DFT results

Compound  Symmetry  System  Method  Remark  Electron effective mass m* [m₀]
Li8SnO6  R-3  -  PBE+D3(BJ)  -  0.59
SnS  -  ultrathin sheet  GGA-PBEsol  doubtful  0.15
Pb4S2TeSe  Pm  -  rVV10  -  0.26
LaLuAl2O6  I-42m  -  r2SCAN+rVV10  -  0.70
MgSnO2  P21/m  -  PBE+D3(BJ)  -  0.63
HgCl  I4/mmm  -1% biaxial strain parallel to (100)  rev-vdW-DF2  -  0.51
NbLaPb2O6  Pmm2  -  vdW-DF-cx  -  0.42
Re3S4Cl  P-1  -1.5% biaxial strain parallel to (001)  LDA  -  2.89
W2Se3S  -  sheet, +3% uniaxial strain along a shortest lattice vector  GFN1-xTB (tight binding)  -  0.43
WHfO5  I4mm  -  r²SCAN  -  0.48
Zr3Si3N8  R3  -  GGA-PBE  -  1.09
TiHfPb2O6  Fm-3m  +2.4% uniaxial strain parallel to [110]  r²SCAN  doubtful  0.87
GaAlLa2O6  R-3  -  GGA-PBEsol  doubtful: the result may have an error that comes from the set-up or the analysis  0.90
ScLaO3  C2/m  -1.5% biaxial strain parallel to (100)  GGA-PBEsol  -  0.99
LiScAlNbO6  Pm  -  GGA-PBEsol  doubtful  4.26
SiCN2H5BrCl2  Pmm2  pressurized to 0.5 GPa  LDA  -  0.26
LaScAl2O6  P4/mmm  -  RPBE  -  0.87
HfZrSiO6  P2  [010] axis strained by +4.5%, remaining dimensions unchanged  GGA-PBEsol  -  0.66
TaLaCa2O6  Pmm2  pressurized to 2 GPa  GGA-PBEsol  -  0.57
Sb4N3F3  C2/m  -  PBE+rVV10L  doubtful: the gap is so narrow that the bands may be inverted  0.37
LaSc2S4Br  P4/mmm  +3% shear strain between [001] and [100]  GGA-PBE  -  0.73
ordered Ga0.5Al0.5P  P3m1  +1.2% biaxial strain parallel to (11-20)  LDA  doubtful  0.28
TiSnPb2O6  Pmm2  -  LDA  doubtful  0.73
ordered Sn0.5Si0.5O2  I-4  -  PBE+D3(BJ)  -  0.61